Computed values

r2SCAN+rVV10 gives the etch step *MoCl2 + *Cl → MoCl3(g) (the Mo is an adatom, and takes Cl from the terrace) on Mo(110) with 5.4 Cl per nm² on its terrace (1.12 nm² cell) (remark: a structure isn't fully relaxed) a molybdenum-chlorine distance in the transition-state geometry, for the bond that forms of 2.40 Å, a r(Mo-Cl) at the TS, bond broken of 3.88 Å and a lower bound on the imaginary-mode wavenumber of the transition state of 77 1/cm.